Simulation summary

When the neutral Nb vacancy (next to 6 N) in Nb$_3$CN$_2$ in #187 (24-atom cell) is calculated with LDA, the electronic density of states near the Fermi level (within about 0.4 eV) is 0.389 states/eV per atom.

When P on the C site (site 2 of 2) in ε-W$_2$C (1 in 9) is calculated with LDA, the electronic density of states near the Fermi level (within about 0.4 eV) is 0.590 states/eV per atom.